Computed values

- HgP<sub>2</sub> [P6<sub>3</sub>/mmc]: r²SCAN+rVV10 density 6.46 g/cm³, energy above competing phases 38 meV/atom, cohesive energy 2.57 eV/atom
- Y<sub>4</sub>NiMnCr<sub>2</sub>O<sub>12</sub> [P-1]: r2SCAN density 5.85 g/cm³, energy above competing phases 7 meV/atom, cohesive energy 6.30 eV/atom
- Sc3ZnGa3 [Cmcm]: r2SCAN density 5.14 g/cm³, energy above competing phases 85 meV/atom, cohesive energy 3.72 eV/atom, states at Fermi level 0.69 per eV per atom
- ordered Ta<sub>0.5</sub>Nb<sub>0.5</sub>C [R-3m]: r2SCAN density 11.06 g/cm³, energy above competing phases 18 meV/atom, cohesive energy 8.07 eV/atom, states at Fermi level 0.33 per eV per atom
- Zr<sub>4</sub>Ir<sub>2</sub>N [Fd-3m]: r2SCAN density 10.58 g/cm³, energy above competing phases -15 meV/atom, cohesive energy 7.17 eV/atom, states at Fermi level 0.74 per eV per atom
- FeHfI<sub>6</sub> [P-31c]: r²SCAN+rVV10 density 5.67 g/cm³, energy above competing phases 7 meV/atom, cohesive energy 3.30 eV/atom
- Pd<sub>3</sub>Bi<sub>2</sub>S<sub>2</sub> [I2<sub>1</sub>3]: r2SCAN density 9.02 g/cm³, energy above competing phases -2 meV/atom, cohesive energy 3.64 eV/atom, states at Fermi level 0.22 per eV per atom
- Ba<sub>3</sub>V<sub>2</sub>O<sub>7</sub> [I4/mmm]: r2SCAN density 6.28 g/cm³, energy above competing phases 55 meV/atom, cohesive energy 5.89 eV/atom
- BiSiTe<sub>3</sub> [P-31m]: vdW-DF-cx density 6.32 g/cm³, energy above competing phases -38 meV/atom
- hcp Sc [P6<sub>3</sub>/mmc]: rev-vdW-DF2 density 3.12 g/cm³, energy above competing phases 0 meV/atom, states at Fermi level 1.98 per eV per atom [experiment: density = 2.992 g/cm³ (alpha, hcp, 298 K, pycnometer)]
- Ti3O [P-31c]: r2SCAN density 4.91 g/cm³, energy above competing phases 6 meV/atom, cohesive energy 5.75 eV/atom, states at Fermi level 0.53 per eV per atom
- hexagonal Al<sub>4</sub>SiC<sub>4</sub>: r2SCAN density 3.03 g/cm³, energy above competing phases 51 meV/atom, cohesive energy 5.69 eV/atom [experiment: density = 3.03 g/cm³ (hexagonal)]